First-principles data

| crystal | symmetry | system | method | remark | result |
|---|---|---|---|---|---|
| rutile TiO2 supercell (16 formula units) with 1 Bi and 1 Ta substituting for Ti atoms | - | lowest arrangement found, stress-free, space group P1, the ideal rutile cell's axes a ≤ b, single domain at 0 K and fixed strain | DFT-PBEsol | the same calculation in r2SCAN+rVV10 missed its lab check; the rutile cell can't hold a distortion that may lower it; a very soft mode makes the permittivity uncertain along one axis; functionals disagree on how polar it is; the cell is polar, so this may be a frozen ferroelectric's response; undoped rutile TiO2 comes out much too soft | average static dielectric constant 321; static κ along the a axis 181; total (electronic + ionic) dielectric constant along b 170; static dielectric constant along c 610 |
| dissociation of adsorbed O2 into 2 O adatoms on Ru(0001) with CH3 preadsorbed at 5.9 nm⁻² | - | 1.02 nm² cell | harmonic transition-state theory on rev-vdW-DF2 | this method missed its lab check on clean surfaces' barriers | 300 °C reverse rate constant per site at unit coverages, log10(k/s⁻¹) -15.4 |
| HCOOH* → CHOH* + O* on Ir(111) precovered with 1.9 hfac nm⁻² | - | 1.61 nm² cell, hfac: hexafluoroacetylacetonate | harmonic transition-state theory on rev-vdW-DF2 | this method missed its lab check on clean surfaces' barriers | log10 of the rate constant of the forward reaction in s⁻¹ at 200 °C 2.0; log10 of the rate constant of the forward reaction in s⁻¹ at 300 °C 3.7; log10 of the rate constant of the forward reaction in s⁻¹ at 400 °C 4.8; 300 °C reverse rate constant per site at unit coverages, log10(k/s⁻¹) 6.7 |
| NH2/NH-terminated a-Si3N4 (4.3 NH2 nm⁻², 4.3 NH nm⁻²) | - | etch step (*N)3Si(NH2) + HF(g) → (*N)3SiF + NH3(g) (HF replacing NH2, with a neighbouring group of the surface as the proton's relay), at the Si that starts bonded to N at 1.72, N at 1.75, N at 1.77 and N at 1.77 Å, whose 1.72 Å bond breaks, 1.16 nm² cell | rev-vdW-DF2//r²SCAN+rVV10 | not checked against measurements; its edge-sharing tetrahedra may be unusually reactive; one patch of a glass that a learned potential made; one site of one small amorphous model; the surface is metastable, as it has a lower form | energy of the separated products relative to the separated reactants -0.98 eV; energy of reaction from infinitely separated reactants to surface-bound products prior to desorption -1.19 eV; E_des of the gaseous product 0.21 eV |
| F-covered Si0.5Ge0.5(100) surface (2×1, 1 F on each dimer atom) | - | etch step F2(g) → F (on a further Ge and a further Si) + F (on the site's neighbour Si), with the surface's Ge-Si parted (the first reaction of F2 near the Ge-Si back bond of (*Ge)(*Si)(*SiF)GeF), at a site with one Ge that starts bonded to F at 1.75, Si at 2.40, Si at 2.47 and Ge at 2.44 Å, 1.22 nm² cell | transition-state theory on rev-vdW-DF2//r²SCAN+rVV10 | r2SCAN+rVV10 missed its lab check on barriers; another bond may react more easily; one random arrangement of the alloy; the saddle may be that of another motion | common logarithm of the rate in s⁻¹ per empty site for crossing the barrier from the gas at 1 Torr and 25 °C 4.7; common logarithm of the rate in s⁻¹ per empty site for crossing the barrier from the gas at 1 Torr and 250 °C 4.3; common logarithm of the rate in s⁻¹ per empty site for crossing the barrier from the gas at 1 Torr and 600 °C 4.3 |
| an In vacancy near the interface of Al2O3 on In-terminated InP(001) | - | 3.5 Å into the InP from interface 1, the upper cation-terminated (001) face of InP against Al2O3, at a site bonded to 4 P | HISS | one site in one model; one charge is only metastable; includes a wider rearrangement of the stack; the same calculation in HSE06 missed its lab check | Fermi level position above the InP VBM where the stable charge state changes between -1 and -2 1.84 eV |
| anatase TiO2 | I41/amd | Y on Ti's site, net spin 2 μB at charge +1 and 1 μB at charge 0 | DFT-HSE06 | the same atoms are lower as another defect; the host itself traps this carrier about as well | E(+1/0) - E_VBM 0.89 eV; E_CBM - E(+1/0) 2.79 eV |
| HfSiO4 with an amorphous structure | - | reaction Hf-O + HBr → Hf-Br + H-O of one molecule with one Hf-O bond, at one 2.11 Å bond picked as typical, with the attacked Hf bonded to 6 O, and the leaving O to 1 Si and 2 Hf at angles of 92° and 135° to the bond | r²SCAN on r²SCAN+rVV10 geometries | the same calculation in r2SCAN+rVV10 missed its lab check on reaction energies; a learned potential made the glass; other bonds change too; the search is unsure in glasses with a metal; the attacked bond doesn't fully break | ΔE_rxn (vs. free molecule + empty glass, negative = favourable) 1.55 eV |
| reaction Rh(MeCp)(chd)(g) + 12 HCOOH(g) → Rh(s) + 24 CO(g) + 39/2 H2(g) | - | chd: 1,3-cyclohexadiene | rev-vdW-DF2 | this method missed its lab check, putting depositions too far uphill | electronic energy of reaction 29.35 eV; Gibbs free energy change at 200 °C for gaseous reactants and products each at 1 bar 3.98 eV; Gibbs free energy change at 300 °C for gaseous reactants and products each at 1 bar -0.25 eV; Gibbs free energy change at 400 °C for gaseous reactants and products each at 1 bar -4.50 eV |
| Ge(100) slab with N surface coverage of 6.3 atoms per square nanometre, built from the bare p(2×2) surface with buckled dimers | - | removal of one surface atom as Ge(g), 1.28 nm² cell | r²SCAN+rVV10 | not checked against measurements; a rebuilt layer, which a real surface needn't reach; an upper bound | energy required for removal at the least strongly held site found, any ligands being taken from the surface 4.50 eV |
| cubic Y2O3 | #206 | Zr_Y–Al_Y pair, charge +2, C1 symmetry, local vibrational mode: the only one found about its light atoms, mainly a stretch of O-Al | RPBE at r²SCAN's lattice | its lab check passed, but had no case like this; may lie within the host's longitudinal optical band | harmonic vibrational frequency 610 cm^-1 |
| α-Al2O3 | #167 | Ga_Al–Cl_O pair, charge +2, spin 1/2, about C1 symmetry, nucleus: Al with 6 O at 1.83 to 1.98 Å, 1.94 Å from the atom with the most spin | r²SCAN on HSE06 geometries | - | spin-up minus spin-down electron count in the atom's Voronoi cell -0.004 electrons |
| 4H-SiC | P63mc | Si on C's site next to Ti on Si's site, 4H polytype, charge +3, spin 1/2, on the quasi-cubic site of C and the quasi-cubic site of Si, about Cs symmetry, nucleus: C with 4 Si at 1.88 to 1.91 Å, 3.21 Å from the atom with the most spin, mean of 2 alike | DFT-HSE06 | the ground state is unsure | ¹³C hyperfine tensor eigenvalue with the smallest absolute value 27.9 MHz; ¹³C hyperfine tensor eigenvalue with the second-largest absolute value 28.3 MHz; A(¹³C) principal value (largest in magnitude) 44.2 MHz; core contribution to A_iso(¹³C) -5.16 MHz |
| amorphous In-Ga oxide (In:Ga = 1:5) | - | O atom (bonded to 3 Ga; 2.48 Å from the defect) at an O vacancy holding one H (charge -1; as H on metal; the missing O was bonded to 1 In and 2 Ga; nearest metals Ga at 1.3 Å, Ga at 1.8 Å, In at 2.4 Å, Ga at 3.1 Å and Ga at 3.6 Å) | LAK on r²SCAN geometries | such values missed their lab check; a learned potential made the glass; the structure isn't a minimum in HSE06; it may ionize in a larger cell; metals trap two of the electrons, and in HSE06 such forms are almost never as stable as charge +1 | ¹⁷O QCC (C_Q) 5.11 MHz |
| amorphous In-Zn oxide (In:Zn = 1:3) | - | Zn atom (bonded to 4 O; 3.50 Å from the defect) at an O vacancy with one H 3.5 Å away (charge -1; as H on metal; the missing O was bonded to 1 In and 3 Zn; the metals nearest to the vacant site are Zn at 1.5 Å, Zn at 2.0 Å, Zn at 2.1 Å, In at 2.1 Å and In at 3.5 Å) | DFT-r2SCAN | not checked against measurements; a learned potential made the glass; it may ionize in a larger cell; metals trap two of the electrons, and in HSE06 such forms are almost never as stable as charge +1; without the cell's charged background, about 0.2 eV higher per unit of positive charge; with the core hole its sign may differ | Zn 1s XPS binding energy shift (initial-state approximation) referenced to the mean of all Zn sites in the defect-free film 0.10 eV; Zn 1s binding energy shift in the initial-state approximation, relative to the same atom without the defect -0.05 eV |
| gaseous Cu(dmap) | - | name: (1-dimethylamino-2-propoxo)copper | G0W0@ωB97X-D3(BJ)//ωB97X-D3(BJ) | not checked against measurements | binding energy of occupied level 7, counted from the highest, with levels of like energy grouped 11.0 eV; binding energy of occupied level 8, counted from the highest, with levels of like energy grouped 12.0 eV; binding energy of occupied level 9, counted from the highest, with levels of like energy grouped 12.3 eV; binding energy of occupied level 10, counted from the highest, with levels of like energy grouped 13.1 eV; binding energy of occupied level 11, counted from the highest, with levels of like energy grouped 14.0 eV; binding energy of occupied level 12, counted from the highest, with levels of like energy grouped 14.2 eV |